Within DFT-PBE, the CsCl-type iron rhodium(110) surface (film thickness 4.3 Å) is found to have a density of states within about 0.2 eV of the Fermi level of 0.805 states/eV per atom, a spin polarisation near the Fermi level of -51.05 % and a largest spin moment on one atom of 3.242 μB.

Within PET-OMat-S (machine-learned potential), Ga_Zn (next to 4 S) in ordered ZnS0.8Se0.2 (I-4) (1-in-15 replacement) is found to have a substitution energy of 1.07 eV.

The (110) surface of NaAgO (I4/mmm) (6.6 Å film) was studied in GLLB-SC, where its calculated band gap equals 3.52 eV.

Within DFT-HSE06, V_S^0 (site 2 of 3) in ordered Hf0.5Zr0.5S1.5Se0.5 (P3m1) (calculated in a cell of 24 atoms) (remark: doubtful: the moment doesn't fit the electron count, so bands are partly filled on this k-mesh) is found to have a calculated widest gap near the Fermi level of 0.292 eV, a calculated gap between filled and empty levels of 0.000 eV, a net spin moment of the cell of 1.5 μB and a largest spin moment on one atom of 0.178 μB.